Computed values

Formula	Space group	Functional	Result
monoclinic Ti2Nb6Pt	#12	r2SCAN	V_zz(Pt) -5.40 ×10²¹ V/m²; (V_xx − V_yy)/V_zz at the Pt site 0.77
hexagonal Sc3Mg3Pd2Au	#189	r2SCAN	V_zz(Au) 10.7 ×10²¹ V/m²; (V_xx − V_yy)/V_zz at the Au site 0.00; unsigned quadrupole coupling constant (QCC) of Au 141 MHz; highest pure quadrupole resonance frequency of gold 70.7 MHz
MgIr2Zn3	Cmmm	r2SCAN	V_zz(Ir) -9.40 ×10²¹ V/m²; (V_xx − V_yy)/V_zz at the Ir site 0.39
FeIr	Pnma	r2SCAN	V_zz(Ir) -4.86 ×10²¹ V/m²; (V_xx − V_yy)/V_zz at the Ir site 0.67; unsigned quadrupole coupling constant (QCC) of Ir 96.0 MHz; highest pure quadrupole resonance frequency of iridium 51.4 MHz
ScPtGaSi	C2/m	r2SCAN	V_zz(Pt) 13.2 ×10²¹ V/m²; (V_xx − V_yy)/V_zz at the Pt site 0.12
rhombohedral Sc4PtAgAu2	#166	r2SCAN	V_zz(Pt) 6.46 ×10²¹ V/m²; (V_xx − V_yy)/V_zz at the Pt site 0.00; V_zz(Au) 2.61 ×10²¹ V/m²; (V_xx − V_yy)/V_zz at the Au site 0.00
orthorhombic Sc6PtAl5	#65	r2SCAN	V_zz(Pt) -4.51 ×10²¹ V/m²; (V_xx − V_yy)/V_zz at the Pt site 0.49
Hg2TeSe	P-4m2	r²SCAN+rVV10	V_zz(Hg) 0.81 ×10²¹ V/m²; (V_xx − V_yy)/V_zz at the Hg site 0.83; unsigned quadrupole coupling constant (QCC) of Hg 7.62 MHz; highest pure quadrupole resonance frequency of mercury 4.22 MHz
rhombohedral Sc4PtCu3	#166	r2SCAN	V_zz(Pt) -0.95 ×10²¹ V/m²; (V_xx − V_yy)/V_zz at the Pt site 0.00
Mg6IrPd2	P-3m1	r2SCAN	V_zz(Ir) 1.82 ×10²¹ V/m²; (V_xx − V_yy)/V_zz at the Ir site 0.00; unsigned quadrupole coupling constant (QCC) of Ir 35.9 MHz; highest pure quadrupole resonance frequency of iridium 18.0 MHz
hexagonal Ti6IrTe2	#189	r2SCAN	V_zz(Ir) 36.3 ×10²¹ V/m²; (V_xx − V_yy)/V_zz at the Ir site 0.00; unsigned quadrupole coupling constant (QCC) of Ir 716 MHz; highest pure quadrupole resonance frequency of iridium 358 MHz
tetragonal Sr2ZnIrO6	#87	r2SCAN	V_zz(Ir) 2.24 ×10²¹ V/m²; (V_xx − V_yy)/V_zz at the Ir site 0.00; unsigned quadrupole coupling constant (QCC) of Ir 44.2 MHz; highest pure quadrupole resonance frequency of iridium 22.1 MHz
orthorhombic Pt3Cu2Au	#70	r2SCAN	V_zz(Au) 7.83 ×10²¹ V/m²; (V_xx − V_yy)/V_zz at the Au site 0.93
tetragonal SrPt2ZnGa	#119	r2SCAN	V_zz(Pt) -15.6 ×10²¹ V/m²; (V_xx − V_yy)/V_zz at the Pt site 0.38
tetragonal YRh2IrC	#123	r2SCAN	V_zz(Rh) -2.11 ×10²¹ V/m²; (V_xx − V_yy)/V_zz at the Rh site 0.05; V_zz(Ir) -12.2 ×10²¹ V/m²; (V_xx − V_yy)/V_zz at the Ir site 0.00
monoclinic HgPdS2	#15	r²SCAN+rVV10	V_zz(Hg) -66.0 ×10²¹ V/m²; (V_xx − V_yy)/V_zz at the Hg site 0.07; unsigned quadrupole coupling constant (QCC) of Hg 617 MHz; highest pure quadrupole resonance frequency of mercury 309 MHz
NiPtGa	Pnma	r2SCAN	V_zz(Pt) -12.7 ×10²¹ V/m²; (V_xx − V_yy)/V_zz at the Pt site 0.25
MgHf2Zn6	P6/mmm	r2SCAN	V_zz(Mg) -0.84 ×10²¹ V/m²; (V_xx − V_yy)/V_zz at the Mg site 0.00; unsigned quadrupole coupling constant (QCC) of Mg 4.06 MHz; highest pure quadrupole resonance frequency of magnesium 1.22 MHz; V_zz(Hf) -24.0 ×10²¹ V/m²; (V_xx − V_yy)/V_zz at the Hf site 0.00
tetragonal Ca2RhAuN	#123	r2SCAN	V_zz(Au) -2.82 ×10²¹ V/m²; (V_xx − V_yy)/V_zz at the Au site 0.00; unsigned quadrupole coupling constant (QCC) of Au 37.2 MHz; highest pure quadrupole resonance frequency of gold 18.6 MHz
tetragonal Li3AuO3	#136	r2SCAN	V_zz(Au) 12.2 ×10²¹ V/m²; (V_xx − V_yy)/V_zz at the Au site 0.55; unsigned quadrupole coupling constant (QCC) of Au 161 MHz; highest pure quadrupole resonance frequency of gold 84.4 MHz
monoclinic MgAu2F8	#12	r²SCAN+rVV10	V_zz(Au) -30.3 ×10²¹ V/m²; (V_xx − V_yy)/V_zz at the Au site 0.09
LaPtAuSi2	P4/nmm	r2SCAN	V_zz(Au) -16.2 ×10²¹ V/m²; (V_xx − V_yy)/V_zz at the Au site 0.00; unsigned quadrupole coupling constant (QCC) of Au 214 MHz; highest pure quadrupole resonance frequency of gold 107 MHz
tetragonal LaPtAuCd2	#107	r2SCAN	V_zz(Pt) -27.1 ×10²¹ V/m²; (V_xx − V_yy)/V_zz at the Pt site 0.00
tetragonal Ti4IrSb2	#140	r2SCAN	V_zz(Ir) -15.9 ×10²¹ V/m²; (V_xx − V_yy)/V_zz at the Ir site 0.00
Ba8AlSn2	C2/m	r2SCAN	V_zz(Al) 0.67 ×10²¹ V/m²; (V_xx − V_yy)/V_zz at the Al site 0.27; unsigned quadrupole coupling constant (QCC) of Al 2.38 MHz; highest pure quadrupole resonance frequency of aluminum 0.704 MHz; V_zz(Sn) -4.52 ×10²¹ V/m²; (V_xx − V_yy)/V_zz at the Sn site 0.68
YPt2Al2	I4/mmm	r2SCAN	V_zz(Pt) -14.3 ×10²¹ V/m²; (V_xx − V_yy)/V_zz at the Pt site 0.00
tetragonal La2Ir3AuSi4	#115	r2SCAN	V_zz(Au) 8.53 ×10²¹ V/m²; (V_xx − V_yy)/V_zz at the Au site 0.00
tetragonal Sc2Mg2Ag2AuTl	#115	r2SCAN	V_zz(Tl) 0.48 ×10²¹ V/m²
orthorhombic YAuSnTe3	#62	r²SCAN+rVV10	V_zz(Au) 20.3 ×10²¹ V/m²; (V_xx − V_yy)/V_zz at the Au site 0.58; unsigned quadrupole coupling constant (QCC) of Au 268 MHz; highest pure quadrupole resonance frequency of gold 141 MHz
monoclinic Ba4RhIn	#15	r2SCAN	V_zz(Rh) -8.21 ×10²¹ V/m²; (V_xx − V_yy)/V_zz at the Rh site 0.68; V_zz(In) -5.73 ×10²¹ V/m²; (V_xx − V_yy)/V_zz at the In site 0.38; unsigned quadrupole coupling constant (QCC) of In 107 MHz; highest pure quadrupole resonance frequency of indium 17.6 MHz
CsHgNbCl6	P312	r²SCAN+rVV10	V_zz(Hg) 3.38 ×10²¹ V/m²; (V_xx − V_yy)/V_zz at the Hg site 0.00
monoclinic CsAu2UI8	#12	r²SCAN+rVV10	V_zz(Au) -34.0 ×10²¹ V/m²; (V_xx − V_yy)/V_zz at the Au site 0.13